Simulation summary

Formula	System	Functional	Remark	C_Q(¹⁷O) [MHz]	Quadrupole asymmetry parameter η
glassy InGaZnO4	O atom (of a hydroxyl; neighbours Zn at 1.91 Å (which has 4 O), Ga at 2.13 Å (5 O), In at 2.31 Å (6 O); H at 0.979 Å; 0.98 Å from the defect) at interstitial H (charge +1; as a hydroxyl; nearest metals Zn at 2.2 Å, In at 2.5 Å, In at 2.6 Å, Ga at 2.6 Å and In at 2.7 Å)	LAK on r2SCAN geometries	such values missed their lab check; a learned potential made the glass	-6.14	0.59